amorphous InGaZnO4 (cooled at 3 K/ps), In atom (bonded to 6 O at 2.12 to 2.30 Å), defect-free, quenched sample 6 by r²SCAN with semicore states (remark: such values missed their lab check, which had only other elements; a learned potential made the glass) => ¹¹⁵In C_Q -132 MHz
orthorhombic titanium disilicide (TiSi2) [Fddd, No. 70], random distribution of Ga on the Si sublattice, 11.9 defects per 100 lattice sites, i.e. 18% of the Si sublattice, static lattice, directionally averaged by PBEsol + Kubo-Greenwood => ρ0 23.4 μΩ-cm, ρ_res/c (c = defect concentration) 2.0 μΩ cm per % of sites
GaN(0001), with three F for every four top Ga atoms, ligand transfer F* + TiCl4 → Cl* + TiFCl3, which hands Cl to a top Ga atom (originally bonded to 3 N and 3 F), 1.40 nm² cell by rev-vdW-DF2//r²SCAN+rVV10 (remark: r2SCAN+rVV10 missed its lab check on barriers; a higher saddle may lie on the way; a lower path may exist; a more strongly bound state lies off this path; other bonds change too; the polar slab has an unscreened field; the saddle may be that of another motion) => overall barrier height with desorption, max(Ej − Ei) for state j after state i 1.45 eV
CHF3 on the clean rutile SnO2(110) surface, intact molecule, surface coverage 0.78 nm^-2 by r²SCAN+rVV10 => shortest bond from adsorbate F to surface Sn 2.43 angstrom, largest change in d(C–F) from the free to the adsorbed molecule 0.061 angstrom, largest change in d(C–H) from the free to the adsorbed molecule -0.001 angstrom